Calculated properties

Cd3Dy (space group I4/mmm), -2.4% uniaxial strain along [110] by GGA-PBEsol => net magnetization 0.00 μB/atom
Gd₃S₂F₄ (space group I4/mmm, tetragonal), -1.5% uniaxial strain along [001] by HSEsol => net magnetization 2.34 μB/atom
VPt₂S₆ (space group P3̄m1, trigonal), at 8 GPa by DFT-LDA => net magnetization 0.13 μB/atom
Mn3Sn (space group Pm-3m) by r²SCAN+rVV10 (remark: not the ground state) => net magnetization 2.78 μB/atom
Co₃Ni (space group P6₃/mmc, hexagonal) by PBEsol+SOC => net magnetization 1.36 μB/atom
WCo₇ (space group Fm3̄m, cubic), +1% biaxial strain in the (001) plane by HSE => net magnetization 1.58 μB/atom
CoPd₃Ni (space group Cm, monoclinic) by GGA-PBEsol => net magnetization 0.73 μB/atom
TiMnRuAl (space group F4̄3m, cubic), spins parallel by BLYP => net magnetization 0.46 μB/atom
Hf3Cr2In3 (space group Immm), spins ferromagnetic by mBEEF => net magnetization 0.64 μB/atom
Co₃Ni₅ (space group I4̄m2, tetragonal), on the lattice of Rh3Ni5 by HSE => net magnetization 1.25 μB/atom
Co₂NiPd₃ (space group P3m1, trigonal) by DFT-LDA => net magnetization 0.87 μB/atom
UCo2Ge2 (space group I4/mmm) by HSE => net magnetization 1.09 μB/atom
VTiNbS6 (space group Cm) by DFT-LDA => net magnetization 0.00 μB/atom
C10H10FeN4O10 (space group P-1), at 4.5 GPa by r²SCAN+rVV10 => net magnetization 0.11 μB/atom
ScRh2CoB (space group P4/mmm) by DFT-LDA => net magnetization 0.15 μB/atom
MnFeCo₂₀Cu₂ (space group Amm2, orthorhombic) by r²SCAN => net magnetization 1.73 μB/atom